Computed values

Our DFT code (LDA) run on −1%-strained heterostructure on GaN with the barrier sequence (AlN)_9(InN)_1, a top contact of NbN and In incorporated in channel plane 5 (remark: planes in order from the GaN) finished: sheet density = 16.6 10¹²/cm², mean barrier height = 2.17 eV, least buckling of a nitride plane = 0.56 Å, depth of the electron gas = 9.77 Å, subband splitting = 0.921 eV
VASP (PBE, k-mesh) run on OV⁰ defect in cubic SiC at a strain of (+2, +2, 0)% finished: zero-phonon line = 0.9073 eV, Huang-Rhys factor S = 0.923, Stark dipole along z = -1.21 D
r2SCAN run on Y2Ni2Sn (space group Immm, no. 71) finished: magnetic moment = 0.00 μB per atom
Our DFT code (PBEsol) run on HfO2: monoclinic HfO2 with 4 O added, structure a3a176 finished: energy from the start = -0.33 eV
PET-MAD corrected by r2SCAN+rVV10, by classical dynamics run on Na3YBr6 (space group P21/c, no. 14) finished: log10 of Na's tracer diffusion coefficient (or its upper limit) at 600 K with 2% of its sites empty, in dynamics under a potential corrected by DFT = -7.03 cm²/s, log ionic conductivity of Na (or its upper limit) at 600 K with 2% of its sites empty = -2.33 log₁₀ of S/cm
HSE06 run on CsSrH3 (space group Pm-3m, no. 221) finished: theoretical band gap = 3.83 eV
r2SCAN run on LaTi3PbBi3 (space group Fmmm, no. 69) finished: magnetic moment = 0.00 μB per atom
r2SCAN run on ScZnPS (space group P3m1, no. 156) finished: magnetic moment = 0.00 μB per atom